Computed values

RPA, on RPBE's structures gives the (111) surface of Cu3As (Pm-3m) (sites: 1) an adsorption energy of S in the RPA of -1.01 eV. RPA, on RPBE's structures predicts that the (001) surface of ε1-Cu3Ge (Pmmn) (sites: 1) has an adsorption energy of S in the RPA of -1.14 eV. RPA, on RPBE's structures gives the (100) surface of Pt4Cu (I4/m) (sites: 1) an adsorption energy of S in the RPA of -2.23 eV. RPA, on RPBE's structures predicts that the (0001) surface of NaLuPt6Ag2B2 (P6/mmm) (sites: 1) has an adsorption energy of S in the RPA of -1.01 eV.